First-principles data

| Compound | Symmetry | Case | Functional | Remark | Result |
|---|---|---|---|---|---|
| TiNbRu₄Rh₂Al₄ | C2/m, No. 12 | - | LDA | - | D(E) averaged from about 0.4 eV below to about 0.4 eV above EF 0.312 states/eV per atom |
| Zr₄TiVN₆ | P3m1, No. 156 | - | HSE06 | - | D(E) averaged from about 0.4 eV below to about 0.4 eV above EF 0.353 states/eV per atom |
| Nb₂CoPd₃ | C2, No. 5 | - | PBEsol+SOC | - | D(E) averaged from about 0.4 eV below to about 0.4 eV above EF 0.884 states/eV per atom; mixing energy relative to NbPd₂ and NbCo₂ in the Immm structure 56.40 meV/atom |
| Sc₆Co₂Ni₃Pt | I4mm, No. 107 | - | r2SCAN | - | D(E) averaged from about 0.4 eV below to about 0.4 eV above EF 0.514 states/eV per atom; electron spin polarization in an energy window around EF 14.52 %; maximum atom-resolved spin moment 1.343 μ_B |
| Ga₃AsBi₂ | Cmc2₁, No. 36 | fixed Ga₃AsSb₂ cell | r2SCAN | - | D(E) averaged from about 0.4 eV below to about 0.4 eV above EF 0.052 states/eV per atom |
| ordered CoSn₁.₅Ge₀.₅ | Pn3̄m, No. 224 | - | LDA | - | D(E) averaged from about 0.4 eV below to about 0.4 eV above EF 0.610 states/eV per atom; mixing energy relative to CoSn₂ and CoGe₂ in the Fm3̄m structure 45.54 meV/atom |
| L12 Pt₃Mg | - | - | HSE06 | - | D(E) averaged from about 0.4 eV below to about 0.4 eV above EF 0.642 states/eV per atom; maximum zone-centre vibrational frequency of the computational cell 283.2 1/cm |
| Y6Pd2LiZn3 | I4mm | - | BLYP | - | D(E) averaged from about 0.4 eV below to about 0.4 eV above EF 0.767 states/eV per atom |
| TiMo₃Si₂C₆ | P3m1, No. 156 | +1.5% [0001] uniaxial strain, lateral dimensions fixed | PBEsol | - | D(E) averaged from about 0.4 eV below to about 0.4 eV above EF 0.432 states/eV per atom; strain energy 3.431 meV/atom; σ (uniaxial, tension positive) 5.933 GPa |
| Sr2Pd2Au2Si3Ge | C2 | - | PBEsol | - | D(E) averaged from about 0.4 eV below to about 0.4 eV above EF 0.444 states/eV per atom; Voigt–Reuss–Hill shear modulus 43.15 GPa; VRH-averaged elastic modulus E 113.0 GPa; maximum zone-centre vibrational frequency of the computational cell 350.8 1/cm; mixing energy relative to SrPdAuSi₂ and SrPdAuGe₂ in the I4̄m2 structure -1.825 meV/atom; Voigt-Reuss-Hill Poisson ratio ν_VRH 0.309 |
| ordered Sc₃Al₀.₅Ga₀.₅Si₂ | C2/m, No. 12 | under biaxial strain of -1.6% in the (001) plane | r2SCAN | - | D(E) averaged from about 0.4 eV below to about 0.4 eV above EF 0.496 states/eV per atom; strain energy 7.859 meV/atom; direction-averaged in-plane stress σip (positive for tension) -4.390 GPa |
| InBiO4 | C2/c | - | PBEsol | - | D(E) averaged from about 0.4 eV below to about 0.4 eV above EF 0.411 states/eV per atom; Voigt–Reuss–Hill shear modulus 49.24 GPa; VRH-averaged elastic modulus E 131.0 GPa; Voigt-Reuss-Hill Poisson ratio ν_VRH 0.330; speed of sound (longitudinal, polycrystalline) 4.773 km s⁻¹; transverse elastic wave velocity in the polycrystal 2.404 km s⁻¹ |
| Pd₉AlIn₂ | Immm, No. 71 | under biaxial strain of +2.4% in the (001) plane | HSE06 | - | D(E) averaged from about 0.4 eV below to about 0.4 eV above EF 0.290 states/eV per atom; strain energy 8.041 meV/atom; direction-averaged in-plane stress σip (positive for tension) 3.061 GPa |
| BiSb5As3Se3 | Cm | - | PBEsol | doubtful: the cells may differ in a second way, such as a distortion that only some of them made, so their differences needn't come from the stated change | D(E) averaged from about 0.4 eV below to about 0.4 eV above EF 0.482 states/eV per atom; maximum zone-centre vibrational frequency of the computational cell 157.5 1/cm |
| Sc₃S₄ | C2/m, No. 12 | - | r2SCAN | - | D(E) averaged from about 0.4 eV below to about 0.4 eV above EF 0.301 states/eV per atom |
| BaGa3In | Fmm2 | - | r2SCAN | - | D(E) averaged from about 0.4 eV below to about 0.4 eV above EF 0.270 states/eV per atom |
| infinite-layer LaNiO₂ | - | - | GAM | - | D(E) averaged from about 0.4 eV below to about 0.4 eV above EF 0.350 states/eV per atom; maximum atom-resolved spin moment 0.047 μ_B |
| rock-salt ScN | - | - | MN12-L | - | D(E) averaged from about 0.4 eV below to about 0.4 eV above EF 0.012 states/eV per atom |
| ordered MgHf₀.₅Zr₁.₅In₃ | I4mm, No. 107 | at 3 GPa | r2SCAN+SOC | - | D(E) averaged from about 0.4 eV below to about 0.4 eV above EF 0.476 states/eV per atom |
| RhNiIn2 | P4/mmm | - | HSE06 | - | D(E) averaged from about 0.4 eV below to about 0.4 eV above EF 0.390 states/eV per atom; maximum zone-centre vibrational frequency of the computational cell 221.5 1/cm |
| NiIn₂ | Fm3̄m, No. 225 | - | OFR2 | doubtful | D(E) averaged from about 0.4 eV below to about 0.4 eV above EF 0.410 states/eV per atom |
| Ta₂WB₆ | R3̄m, No. 166 | - | AM05 | - | D(E) averaged from about 0.4 eV below to about 0.4 eV above EF 0.372 states/eV per atom; maximum zone-centre vibrational frequency of the computational cell 853.1 1/cm |
| ScTiRe₄ | F4̄3m, No. 216 | - | PBEsol | - | D(E) averaged from about 0.4 eV below to about 0.4 eV above EF 0.915 states/eV per atom; maximum zone-centre vibrational frequency of the computational cell 278.3 1/cm |
| Fe₃CoSn₈ | P422, No. 89 | - | HSE06 | doubtful: the cell isn't fully relaxed | D(E) averaged from about 0.4 eV below to about 0.4 eV above EF 0.335 states/eV per atom; electron spin polarization in an energy window around EF -5.70 %; maximum atom-resolved spin moment 3.203 μ_B |
| Pt₃Ge₂ | Cmcm, No. 63 | - | r2SCAN | - | D(E) averaged from about 0.4 eV below to about 0.4 eV above EF 0.366 states/eV per atom |
| Sc9HfZr2 | Immm | - | BEEF-vdW | - | D(E) averaged from about 0.4 eV below to about 0.4 eV above EF 1.562 states/eV per atom; mixing energy relative to Sc₃Zr and Sc₃Hf in the I4/mmm structure 0.161 meV/atom |
| Ge4SnSi2C | Pm | - | PBEsol | - | D(E) averaged from about 0.4 eV below to about 0.4 eV above EF 0.246 states/eV per atom; maximum zone-centre vibrational frequency of the computational cell 552.0 1/cm; mixing energy relative to Ge₄Si₃C and Ge₄Sn₃C in the Pm structure 71.38 meV/atom |
| Ir₅Ni | P4/mmm, No. 123 | - | r2SCAN | - | D(E) averaged from about 0.4 eV below to about 0.4 eV above EF 1.005 states/eV per atom |
| Ga5AlP3Sb3 | P3m1 | on the lattice of Ga5AlP3As3 | LDA | - | D(E) averaged from about 0.4 eV below to about 0.4 eV above EF 0.074 states/eV per atom |
| VSn₃Se₈ | P2/m, No. 10 | - | HSE06+D3(BJ) | doubtful: it relaxed to a cell whose proportions differ from the given one's by over 8% | D(E) averaged from about 0.4 eV below to about 0.4 eV above EF 0.265 states/eV per atom; electron spin polarization in an energy window around EF 25.19 %; maximum atom-resolved spin moment 1.868 μ_B |
| GeSn₂ | P3m1, No. 156 | +4.5% [0001] uniaxial strain, lateral dimensions fixed | vdW-DF-cx | - | D(E) averaged from about 0.4 eV below to about 0.4 eV above EF 0.176 states/eV per atom |
| ordered HgSn₀.₂₅Ge₀.₇₅S | P3m1, No. 156 | - | LDA | - | D(E) averaged from about 0.4 eV below to about 0.4 eV above EF 0.154 states/eV per atom |